Simulation summary

DFT (r2SCAN) predicts that an O vacancy near the interface of SiO2 on Si(111) (1.9 Å into the amorphous SiO2 from interface 1, at a site bonded to 2 Si) (remark: one site in one model; shallow levels aren't counted) has a Fermi-level-independent charge state within the band gap of Si of 0.00 e.